Simulation summary

(101) surface of α-cristobalite SiO2 with a single-silanol density of 4.9 nm⁻², C atom (in C5H5MgO3; bonded to H, O and 2 C; one of 2 alike) of the adsorbed product of the step O-Mg(C5H5)* + O3 → O-Mg(C5H5O3)* (earlier: MgCp2 binds at O-H and loses Cp as CpH), adsorption density 0.61 nm⁻² by PBEsol ΔSCF on r2SCAN+rVV10 geometries (remark: not checked against measurements; the product may have lower forms) => shift in carbon 1s binding energy from that of carbon bonded to H, 2 C and Mg in gaseous bis(cyclopentadienyl)magnesium 1.31 eV
uncovered (111) face of CoSi2 with a terminal silicon–cobalt–silicon trilayer, surface Si atom (bonded to 3 Co and Si, and to Cl and Mo of the adsorbate; 0.1 Å above the adsorbate-free surface's top heavy atom) beside reacted MoOCl4 (split into Cl2MoO (on Co and Si), Cl (on Si) and Cl (on Co and Si)), adsorption density 0.91 nm⁻² by r2SCAN+rVV10 (remark: other products may be lower) => smallest bond length d(Si–Co) 2.21 angstrom, longest Si-Co bond distance 2.35 angstrom, Si–Si bond length 2.52 angstrom, length of the Si-Cl bond to the adsorbed species 2.17 angstrom, length of the Si-Mo bond to the adsorbed species 2.55 angstrom
tantalum carbide Ta2C (P-3m1), sodium atom occupying a tantalum lattice site (Na_Ta) by DFT (r2SCAN) => Na magnetic moment 0 Bohr magnetons, Ω_rel 2.7 Å^3, closest Na-C contact 2.35 angstrom, closest Na-Ta contact 2.98 angstrom
stepped Ir(211) with one Ir atom at a depth of 0.7 Å replaced by Sc by rev-vdW-DF2 (remark: this method missed its lab check on pure metals) => energy to replace one iridium atom with scandium using the elemental solids as reservoirs -3.04 eV, segregation energy ΔE_seg referenced to a like site 4.6 Å beneath the surface (negative values favour this site) -1.06 eV
MoSi2 (I4/mmm), S migration by the interstitial mechanism, in the slowest direction, along [001] by r2SCAN+rVV10 + harmonic transition-state theory on rescaled r2SCAN geometries and vibrations (remark: not checked against measurements; most of the impurity would be trapped at vacancies, so a measured diffusivity would be lower) => base-10 logarithm of the diffusivity D (m²/s) at 100 °C -23.3, base-10 logarithm of the diffusivity D (m²/s) at 400 °C -15.9, base-10 logarithm of the diffusivity D (m²/s) at 800 °C -12.5, diffusion Ea (local Arrhenius slope, 400 °C) 1.22 eV, log10 of the diffusion pre-exponential factor D0 (m²/s) at 400 °C -6.7
m-HfO2, titanium-silicon pair (Ti_Hf–Si_Hf), charge-state-specific ground-state geometry by hybrid DFT (HSE06) (remark: not checked against measurements) => V_rel (q = 0) -4.6 Å^3, strain derivative of the formation energy in charge state 0 under tensile biaxial strain in the (001) plane 179 meV/%, strain derivative of the defect formation energy under uniaxial tension along [100], charge state 0 2 meV/%
one Sn atom adsorbed on the bare (0001) surface of α-Al2O3 by rev-vdW-DF2 (remark: the same calculation in r2SCAN+rVV10 missed its lab check on metal adatoms) => E_ads (vs. isolated atom, negative = bound) -1.990 eV
substitutional phosphorus impurity at the Σ5 (310)[001] symmetric tilt grain boundary in face-centered cubic copper, 0.20 nm² of boundary per P atom, tensile test along the boundary normal at T = 0 K, in-plane lattice constants held fixed, 40-site bicrystal, shortest in-plane dimension 3.6 Å, boundary separation 12 Å by DFT (r2SCAN) (remark: not checked against measurements; usually a few % past an instability) => ideal tensile strength (maximum normal stress) 12.2 GPa
3R-MoS2 (R3m), bismuth atom occupying a molybdenum lattice site (Bi_Mo) by hybrid DFT (HSE06) (remark: a charge may not be stable; this method missed its lab check) => lowest charge state that is stable -2 e
monoclinic ZrO2 (P21/c), Hf on Zr's site next to Y on Zr's site, charge +1, spin 1, about C1 symmetry, nucleus: Zr with 7 O at 2.09 to 2.18 Å, 2.18 Å from the atom with the most spin by hybrid DFT (HSE06) (remark: the sign means little, as η is near 1) => ⁹¹Zr quadrupole coupling constant CQ 22.9 MHz, EFG asymmetry parameter η 0.94
ordered Hf0.5Zr0.5O2 (Pc), yttrium-tantalum pair (Y_Zr–Ta_Hf), atomically ordered alloy, global-minimum geometry for each charge state q by hybrid DFT (HSE06) (remark: not checked against measurements) => lowest eigenvalue of the elastic dipole tensor in charge state 0 (positive for lattice expansion) 2.1 eV, median of the three elastic dipole tensor eigenvalues for the defect with charge 0 (positive when the crystal tends to expand) 3.4 eV, elastic dipole tensor, max. principal value (q = 0, > 0 for expansion) 7.2 eV
elementary step NH3(ad) → NH2(ad) + H(ad) on acac-modified Rh(211) (ligand density 1.7 nm⁻²), 1.78 nm² cell, acac: acetylacetonate by rev-vdW-DF2 (remark: this method missed its lab check on clean surfaces' barriers) => forward barrier Ea,fwd, referenced to the adsorbed reactant 1.11 eV, reverse barrier referenced to the products adsorbed separately 1.24 eV
amorphous Ga-Zn-O with Ga:Zn = 1:1, O atom (bonded to 2 Ga and 1 Zn; 3.62 Å from the defect) at an O vacancy (charge 0; the missing O was bonded to 4 Zn; nearest metals Zn at 1.8 Å, Zn at 1.8 Å, Zn at 1.9 Å, Zn at 3.0 Å and Ga at 3.3 Å) by DFT (r2SCAN) (remark: such values missed their lab check; a learned potential made the glass) => ¹⁷O C_Q 5.72 MHz, EFG asymmetry parameter η 0.25
amorphous In-Ga-Zn oxide (In:Ga:Zn = 5:1:6), In atom (bonded to 4 O; to 5 O without the defect; 2.35 Å from the defect) at an O vacancy (charge 0; the missing O was bonded to 3 In and 1 Zn; nearest metals Zn at 1.6 Å, In at 2.1 Å, In at 2.3 Å, In at 2.8 Å and In at 2.9 Å) by HSE06 on r2SCAN geometries (remark: such values missed their lab check, which had only other elements; a learned potential made the glass) => ¹¹⁵In quadrupole coupling C_Q (eQV_zz/h) 280 MHz
niobium carbide NbC (Fm-3m), interstitial beryllium diffusion by DFT (r2SCAN) => QTAIM (Bader) net atomic charge of Be at the saddle point 1.56 e, local magnetic moment on Be in the transition state 0 Bohr magnetons, saddle-point relaxation volume 10.5 Å^3, nearest beryllium-carbon distance at the transition state 1.62 angstrom, nearest beryllium-niobium distance at the transition state 2.05 angstrom
hydrolysis of the Si–O bond in the SiO2 cluster model SiF3-OSi(OH)3 by H2O in aqueous solution, neat H₂O, associative path, 6 added explicit H₂O by B3LYP-D4/C-PCM (remark: this method missed its lab check) => rise in G at 25 °C evaluated between the same two points as the ωB97M-V barrier 33.8 kJ/mol